Calculated properties

Calculations on W replacing Hf near the interface of amorphous HfO2 on a single WS2 layer (5.7 Å into the amorphous HfO2 from interface 1, at a site bonded to 6 O) with r2SCAN+rVV10 (remark: one site in one model; shallow levels aren't counted) yield a most stable charge state for E_F at the valence band maximum of monolayer WS2 of 2 e and a stable charge state with the Fermi level at the conduction band minimum of monolayer WS2 of 1 e.